InP, Mg–P defect pair ($\mathrm{Mg_{In}}$–$\mathrm{P_{In}}$), charge -1, atom: Mg with 4 P at 2.49 to 2.59 Å, part of the defect by HSE06 ΔSCF on r²SCAN geometries (remark: such values missed their lab check, which had only other elements; one k-point can split like atoms by about 0.3 eV; the frozen core may make Mg's shifts 10 to 20% too large) → Mg 2p BE shift referenced to the magnesium-on-indium defect with charge -1 0.28 eV